HSE06 gives a neutral scandium-site vacancy (site 2 of 3) in monoclinic Sc5Al3N8 (scandium aluminum nitride) [C2/m] (periodic cell with 32 atoms) a computed widest band gap in the vicinity of the Fermi level of 1.021 eV and a computed energy gap between occupied and unoccupied states of 0.000 eV.